Crystal & Space group & System & Method & Remark & Result \\
\hline
a-InGaZnO4 & - & Ga atom (with a share of the trapped electrons; neighbours O at 1.92, 1.93 and 1.97 Å; nearest metal Zn at 2.63 Å; 1.55 Å from the defect) at an O vacancy holding one H (charge -1; as H on metal; the missing O was bonded to 1 In, 2 Ga and 1 Zn; nearest metals Ga at 1.5 Å, Zn at 1.7 Å, In at 2.4 Å, Ga at 2.5 Å and Ga at 2.9 Å) & HSE06 on r2SCAN geometries & such values missed their lab check; a learned potential made the glass; it may ionize in a larger cell; metals trap two of the electrons, and in HSE06 such forms are almost never as stable as charge +1 & ⁷¹Ga C_Q 22.5 MHz; η_Q 0.80 \\
[VO(C2HO4)(C2H2O4)(OH)(H2O)2]⁺ in aqueous solution & - & distorted octahedral, singlet, ligand bound by 2 carboxyl O, protonated at carboxyl O ×3; ligand, in any protonation state: oxalate & B3LYP-D4/C-PCM with no outer waters & - & length of the shortest bond between V and a carboxyl O of the ligand 1.871 Å; longest V–O(carboxyl) bond length 2.411 Å; length of the terminal V–oxo bond 1.552 Å; V–O_OH distance 1.753 Å; shortest V–O(aqua) bond length 2.066 Å; max. vanadium–water bond length r(V–O_w) 2.079 Å \\
a shorted capacitor of tetragonal (P4mm) PbZr0.5Ti0.5O3 (001) between TiC(001) electrodes & - & 17 cation planes thick, ending in (Zr,Ti)O2, ordered alloy, rock-salt TiC strained to fit the film, abrupt single-domain model & TASK on r2SCAN+rVV10 geometries & the same calculation in HSE06 missed its lab check; the electrode is strained by up to 7.7%; carriers spilled into the film in r2SCAN+rVV10, so barriers and fields reflect a pinned band edge, not the interface & E_C − E_F at the interface that the polarisation points away from 1.33 eV; electron SBH at the interface on the head side of the polarization vector -0.18 eV; E_F − E_V at the interface that the polarisation points away from 2.10 eV; hole Schottky barrier height with polarization pointing toward the interface 3.61 eV \\
beta-N4Si3 & P63/m & B_Si–Hf_Si pair, lowest-energy configuration for each charge state & r2SCAN & not checked against measurements & relaxation volume in charge state 0 4.4 Å^3 \\
*CH3CH2OH → *CH3CHOH + *H on CH2CHCH2*-precovered Rh(111), 3.0 CH2CHCH2* nm⁻² & - & in-plane cell area 1.01 nm² & optB88-vdW//rev-vdW-DF2 & the same calculation in rev-vdW-DF2 missed its lab check on clean surfaces' barriers; any barrier to entering the layer is left out & transition-state level on the energy profile, with the gas-phase reactant as zero 0.13 eV \\
reaction Ru(C6H6)(chd)* + O* → Ru(cyclo[CH2CHCHCHCHCH])(C6H6)* + OH* on Ru(10-11) & - & chd: 1,3-cyclohexadiene & rev-vdW-DF2 & - & C–H distance in the transition state, breaking bond 1.41 Å; d_TS(H-O), forming bond 1.23 Å; modulus of the imaginary harmonic frequency of the transition structure on a rigid slab 1369 1/cm; q_ads(TS), net Bader charge -0.91 e; zero-point vibrational energy correction to the forward reaction barrier -0.23 eV \\
Ca/Zr co-doped zinc-blende Al0.75Sc0.25N (8.33% Ca and 8.33% Zr, as fractions of cation sites) & - & relaxed lattice parameters and positions (zero stress), one Al28Sc12Zr4Ca4N48 SQS, no configurational averaging & r2SCAN & not checked against measurements & unit-cell parameter a 4.618 Å \\
initially bare MgO(100), with O replaced by 2 F at 2.8 per nm² & - & recoil ejection of Mg from the surface, T = 0 K, cell area A = 1.41 nm², outward recoil ⊥ surface, outermost Mg bound to 4 substrate F atoms & r2SCAN & - & mean Mg–F anchoring bond length, pre-kick 1.96 Å; initial Bader charge of the Mg recoil atom 1.74 e; average QTAIM charge of the F atoms directly bonded to it before the impulse -0.87 e \\